[DFT-PBEsol] wurtzite gallium phosphide (space group P63mc), uniaxial ε_[11-20] = +1%, ε⊥ = 0 (remark: doubtful): εs = 12.4 [experimental value: unstrained GaP (zincblende, F-43m): static permittivity 11.1 (298 K)]